First-principles data

| formula | space group | system | theory | result |
|---|---|---|---|---|
| filled skutterudite BaFe₄Sb₁₂ | - | - | LDA | density of states within about 0.4 eV of the Fermi energy 0.807 states/eV per atom; spin polarization near the Fermi level -31.97 %; largest on-site spin moment 0.433 μB |
| cubic Fe₅Al₈ | I4̄3m | point defect Mn_Al (12-fold site), 1 out of 16 | r2SCAN | density of states within about 0.4 eV of the Fermi energy 0.424 states/eV per atom; spin polarization near the Fermi level -42.74 %; largest on-site spin moment 2.870 μB |
| monoclinic Sc₁₀TaGe₅ | C2/m | pair in the close arrangement | mBEEF | density of states within about 0.4 eV of the Fermi energy 0.760 states/eV per atom |
| monoclinic Y₆ZnTe₃S₂ | C2/m | point defect Cl_S, 1 out of 6 | LDA | density of states within about 0.4 eV of the Fermi energy 0.455 states/eV per atom |
| trigonal Pt₃ZrTeSe₇ | P3m1 | - | r²SCAN+SOC | density of states within about 0.4 eV of the Fermi energy 0.228 states/eV per atom |
| tetragonal Sc₂Pd₈Te | P4/mmm | point defect P_Te, 1 out of 4 | r²SCAN+D3(BJ)+SOC | density of states within about 0.4 eV of the Fermi energy 0.276 states/eV per atom |
| tetragonal La₂Pt₄AgGa₃ | P4̄m2 | - | HSE06 | density of states within about 0.4 eV of the Fermi energy 0.399 states/eV per atom |
| tetragonal La₆AlBi | P4/mmm | point defect Ga_Al, 1 out of 4 | PBEsol | density of states within about 0.4 eV of the Fermi energy 1.195 states/eV per atom |
| trigonal Pt₂Si | P31m | - | BLYP | density of states within about 0.4 eV of the Fermi energy 0.217 states/eV per atom |
| GaAl2N2P | P3m1 | - | HISS | density of states within about 0.4 eV of the Fermi energy 0.029 states/eV per atom |
| orthorhombic Ca₂NbPt₃Ge₄ | C222 | point defect In_Ge (site 3 of 3), 1 out of 12 | HSE06 | density of states within about 0.4 eV of the Fermi energy 0.357 states/eV per atom |
| orthorhombic Ca₆RhPt | Amm2 | point defect V_Ca (q = 0) (site 2 of 4), calculated in a cell of 24 atoms | HSE06 | density of states within about 0.4 eV of the Fermi energy 0.473 states/eV per atom |